Simulation summary

| crystal | system | theory | remark | core-level Ga 2p binding-energy shift (relative to its element's mean in the defect-free film, mean over 17 sites where that is Ga) [eV] | core-level Ga 2p binding-energy shift (relative to its element's mean in the defect-free film, lowest of 17 sites where that is Ga) [eV] | core-level Ga 2p binding-energy shift (relative to its element's mean in the defect-free film, highest of 17 sites where that is Ga) [eV] |
|---|---|---|---|---|---|---|
| amorphous oxide of In and Ga in the atomic ratio 1:2 | metal with a share of the trapped electrons at an O vacancy holding one H (charge -1; with two electrons trapped on metals) | LAK ΔSCF on r²SCAN geometries | not checked against measurements; a learned potential made the glass; without the cell's charged background, about 0.2 eV higher per unit of positive charge; some sites aren't minima in HSE06; some sites include a lasting rearrangement of the glass; most sites are probably less stable than at charge +1 | -0.55 | -0.96 | -0.09 |